{"compound": "(312) Th₂Ge surface", "space_group": "I4/mcm", "method": "DFT (r2SCAN)", "E_vac − E_F [eV]": 3.23}
{"compound": "(023) Pd₁₃S₂ surface", "space_group": "P1̄", "method": "RPBE", "E_vac − E_F [eV]": 4.98}
{"compound": "(101) Li₂AgSn₂ surface", "space_group": "I4₁/amd", "method": "r²SCAN+rVV10", "E_vac − E_F [eV]": 4.43}
{"compound": "(101) DyPdSn surface", "space_group": "Pnma", "method": "DFT (r2SCAN)", "E_vac − E_F [eV]": 3.40}